DFT results

NiMo4B3 (I4/mcm); r2SCAN; density ρ 8.96 g/cm³; ΔE vs. competing phases 59 meV per atom; cohesion energy 6.11 eV atom⁻¹; DOS(E_F) 0.48 per eV per atom
CoNbB (I4/mmm); r2SCAN; ΔH_f -0.45 eV atom⁻¹